Calculated properties

crystal	system	theory	remark	result
clean tungsten (110) surface	reaction [C2H5S]* + HfCl4 → Cl* + [C2H5S]HfCl3* at a full inhibitor layer of ethanethiol (bound by EtSH → C2H5S* + ½ H2; 6.1 per nm²), less one molecule per cell,, 1.48 nm² cell	optB88-vdW//r2SCAN+rVV10	not checked against measurements	energy change of reaction from isolated reactants to adsorbed products -1.02 eV
the reaction Rh(cod)(Cp)* → Rh(cyclo[CCHCHCHCH])(cod)* + H* on Rh(111)	cod: 1,5-cyclooctadiene	rev-vdW-DF2	this method puts whole depositions too far uphill	energy change of the surface reaction, each species adsorbed on its own -1.94 eV
a-SiO2 slab with 4.1 surface OH per nm²	reaction O-H* + Hf(NEtMe)4 → O-Hf(NEtMe)3* + HNEtMe (Hf(NEtMe)4 = tetrakis(ethylmethylamido)hafnium) at a full inhibitor layer of trimethoxy(propyl)silane (bound by Si(nPr)(OMe)3 + H* → SiC5H13O2* + CH4O; 2.8 per nm²), less one molecule per cell,, 1.45 nm² cell	HSE06-D3(BJ)//r2SCAN+rVV10	not checked against measurements; one patch of a glass that a learned potential made; the slab has a lower form	energy change of reaction from isolated reactants to adsorbed products -1.36 eV; net reaction energy with reactants and products at infinite separation -0.69 eV
a-HfSiO4	reaction Hf-O + H2O → Hf-OH + H-O of one molecule with one Hf-O bond, at one 2.1 Å bond picked for a low transition state, with the attacked Hf bonded to 5 O, and the leaving O to 3 Hf at angles of 97° and 108° to the bond	r2SCAN+rVV10	this method missed its lab check on reaction energies; a learned potential made the glass; the search is unsure in glasses with a metal; the attacked bond doesn't fully break	overall reaction energy from the free gas molecule and guest-free glass to the product (negative if downhill) -0.88 eV
decomposition of surface-bound SiH(CH3)3 to surface-bound Si(CH3)3 and hydrogen adatom on Ir(111)	-	RPBE//rev-vdW-DF2	not checked against measurements	energy change of the surface reaction, each species adsorbed on its own -1.08 eV
clean (100) surface of TiN	reaction RuCp2 → C10H9Ru* + H* (by C-H scission, with the H going to the surface's N; RuCp2 = bis(cyclopentadienyl)ruthenium) at a full inhibitor layer of butanal (bound by butanal → C4H7O* + ½ H2; 5.6 per nm²), less one molecule per cell,, 1.78 nm² cell	optB88-vdW//r2SCAN+rVV10	not checked against measurements; a spectator ligand has slipped on or left its metal	energy change of reaction from isolated reactants to adsorbed products 2.61 eV
amorphous TiO2 with 4.1 OH per nm²	reaction O-H* + Ru(EtCp)2 → O-Ru(EtCp)* + EtCpH (Ru(EtCp)2 = bis(ethylcyclopentadienyl)ruthenium) at a full inhibitor layer of bis(dimethylamino)dimethylsilane (bound by SiMe2(NMe2)2 + H* → SiC4H12N* + C2H7N; 2.0 per nm²), less one molecule per cell,, 1.46 nm² cell	r2SCAN+rVV10	not checked against measurements; one patch of a glass that a learned potential made	energy change of reaction from isolated reactants to adsorbed products 0.05 eV; net reaction energy with reactants and products at infinite separation 1.47 eV
H2O + I → HI + OH reaction with all species adsorbed on Mo(321)	-	r2SCAN+rVV10//rev-vdW-DF2	not checked against measurements	energy change of the surface reaction, each species adsorbed on its own 0.84 eV